Calculated properties

formula; symmetry; functional; result
Sc3S4; Cmmm; DFT-r2SCAN; nearest neighbours (Sc–S) 2.56 Å
CaPd2Au; #166; DFT-r2SCAN; "nearest neighbours (Pd–Pd) 2.69 Å; nearest neighbours (Pd–Au) 2.71 Å; nearest neighbours (Ca–Pd) 3.08 Å; nearest neighbours (Ca–Au) 3.14 Å"
V6AlGe; #200; DFT-r2SCAN; "nearest neighbours (V–V) 2.38 Å; nearest neighbours (V–Al) 2.66 Å; nearest neighbours (V–Ge) 2.66 Å"
ordered TaTe1.5Se0.5; #187; r²SCAN+rVV10; "nearest neighbours (Ta–Se) 2.64 Å; nearest neighbours (Ta–Te) 2.79 Å"
Y2PdPt; #11; DFT-r2SCAN; "nearest neighbours (Pd–Pt) 2.89 Å; nearest neighbours (Y–Pd) 2.90 Å; nearest neighbours (Y–Pt) 2.91 Å"
BaTiP2S8; P-3; DFT-r2SCAN; "nearest neighbours (P–S) 1.99 Å; nearest neighbours (Ti–S) 2.44 Å; nearest neighbours (Ba–S) 3.46 Å"
Ca2NiIn8; #123; DFT-r2SCAN; "nearest neighbours (Ni–In) 2.73 Å; nearest neighbours (In–In) 2.91 Å; nearest neighbours (Ca–In) 3.24 Å"
Cu4Au2Ga; #65; DFT-r2SCAN; "nearest neighbours (Cu–Cu) 2.51 Å; nearest neighbours (Cu–Ga) 2.54 Å; nearest neighbours (Cu–Au) 2.61 Å"